Computed values

compound	symmetry	system	theory	remark	result
Ta2Pb2Se3S	Cm	-	MACE-MPA-0 (machine-learned potential)	-	highest zone-centre vibration of the computed cell 325.0 cm⁻¹; energy of mixing from TaPbSe2 and TaPbS2 in the P63/mmc structure 3.837 meV/atom
Nb6PdGa	Pm-3	-	BEEF-vdW	-	density of states within about 0.4 eV of the Fermi level 1.255 states/eV per atom
monoclinic TiRuO₃(100) surface	No. 11	10.4 Å film	DFT-PBEsol	-	surface energy 1.3 J/m2
orthorhombic CdHg₂SSe₂	No. 36	-	Stillinger-Weber (force field)	-	lowest optical phonon at the zone centre (negative if imaginary) 55.01 cm⁻¹
orthorhombic LaMn₂SiN(100) surface	No. 63	3.8 Å film	PBEsol+DMFT	not the ground state	largest lasting moment of a d shell in the paramagnet 2.754 μB; largest instantaneous moment of a d shell 3.141 μB
orthorhombic MgVO₃	No. 63	-	LC-ωPBE	-	calculated gap between filled and empty levels 10.00 eV; largest spin moment on one atom 0.768 μB
rhombohedral Hf₂TiTe₆	No. 148	-	r2SCAN+D3(BJ)	-	lattice constant a 6.772 Å; lattice constant c 20.12 Å; density 7.297 g/cm³; mean distance to the nearest neighbour 2.814 Å; mean spacing of the layers 6.707 Å
tetragonal ordered Ta₅Ge₂.₅Si₀.₅	No. 97	Ga replacing Ge (Ga_Ge) (9-fold site), 20% Ga	DFT-HSE06	-	density of states within about 0.4 eV of the Fermi level 0.237 states/eV per atom
cubic Fr₂NaFeCl₆	No. 225	-	DFT-r2SCAN	-	net moment 0.5 μB/atom
tetragonal ZrPt₈	No. 139	-	DFT-r2SCAN	-	volume 16 Å³/atom
Mg2Ga2S2Se3	P-3m1	sheet, 1 layer	TM	-	electron affinity 3.7 eV
tetragonal Pt₃Ag₂(110) surface	No. 139	3.9 Å film	HISS	-	work function 5.3 eV
orthorhombic Mn₂ZrCSi	No. 63	Fe replacing Mn (Fe_Mn), 1 in 12	rev-vdW-DF2	-	density of states within about 0.4 eV of the Fermi level 0.727 states/eV per atom; spin polarisation near the Fermi level -6.11 %; net spin moment of the cell 9.999 μB; largest spin moment on one atom 1.033 μB
cubic IrCoCuAl(110) surface	No. 216	4.1 Å film	DFT-PBEsol	-	net moment 0.5 μB/atom
Sb2O3	P21/c	-	DFT-PBEsol	-	mean distance from Sb to its 5 nearest neighbours 2.277 Å
monoclinic AlNbO4	C2/m	-	DFT-r2SCAN	-	volume 12 Å³/atom
Ir3Rh	I4/mmm	(100) surface, 3.8 Å film	DFT-r2SCAN	-	work function 5.6 eV
Cs2HgF5	P4/mmm	-	HSE12s	-	density of states within about 0.4 eV of the Fermi level 0.361 states/eV per atom
hexagonal HfFe₆Sn₆(10-11) surface	No. 191	12.2 Å film	mBEEF	not the ground state	density of states within about 0.2 eV of the Fermi level 0.560 states/eV per atom; spin polarisation near the Fermi level -20.13 %; largest spin moment on one atom 2.723 μB
tetragonal SrRuSn₃	No. 107	Ga replacing Sn (Ga_Sn) (6-fold site), 1 in 15	DFT-PBEsol	-	substitution energy 0.1 eV
orthorhombic CaLaAgSi₃	No. 69	Zn replacing Si (Zn_Si) (site 1 of 2), 1 in 12	DFT-HSE06	-	density of states within about 0.4 eV of the Fermi level 0.290 states/eV per atom
NaAg3ZrSe3S	R3m	-	MACE-MPA-0 (machine-learned potential)	-	shear modulus (Hill average) 10.02 GPa; Young's modulus (Hill average) 27.09 GPa; highest zone-centre vibration of the computed cell 339.9 cm⁻¹; energy of mixing from NaAg3ZrSe4 and NaAg3ZrS4 in the P-43m structure -1.607 meV/atom; Poisson's ratio (Hill average) 0.351; longitudinal speed of sound in a polycrystal 3.056 km/s
orthorhombic Sn₇Ge₂Si₅	No. 44	As replacing Sn (As_Sn) (site 6 of 7), 1 in 14	DFT-HSE06	-	density of states within about 0.4 eV of the Fermi level 0.172 states/eV per atom
Ti2N2S	P63/mmc	Sb substituting for S, 1 in 6	SG4	-	density of states within about 0.4 eV of the Fermi level 0.183 states/eV per atom
Mg3Cd2Zn3Se8	Pm	Ga substituting for Zn (site 2 of 3), 1 in 6	HSE12s	-	calculated gap between filled and empty levels 0.000 eV
M'-yttrium tantalate	No. 13	Mo replacing Ta (Mo_Ta), 1 in 4	GAM	doubtful: it includes the strain energy of another functional's geometry	substitution energy 3.5 eV
HfZr4Ag	P4/mmm	(110) surface, 8.8 Å film	DFT-HSE06	-	calculated band gap 0.0 eV
orthorhombic Lu₂Cr₂CSi₂	No. 69	-	DFT-r2SCAN	-	density 8.149 g/cm³; mean distance to the nearest neighbour 2.228 Å; mean distance from Lu to its nearest neighbour 2.349 Å
trigonal GaAl₃PAs₃	No. 156	neutral As-on-Ga antisite (As_Ga), 32-atom cell, from the pure elements	DFT-r2SCAN	-	defect formation energy 2.3 eV
orthorhombic Cs₂Li₃GaO₄	No. 72	neutral Ga-on-Li antisite (Ga_Li) (site 1 of 2), 40-atom cell, from the pure elements	PBEsol+D3(BJ)	doubtful: it includes the strain energy of another functional's geometry	defect formation energy 3.7 eV
Sr4AsPClBr	P2/m	-	DFT (LDA)	doubtful	mean electron mass 0.38 m_e
monoclinic Pd₅Se₂(001) surface	No. 15	13.6 Å film	optB88-vdW	doubtful: it includes the strain energy of another functional's geometry	surface energy 1.0 J/m2